SrZnIn₂Sn (I4mm); OFR2 (remark: doubtful: it includes the strain energy of another functional's geometry); heat of formation -0.37 eV per atom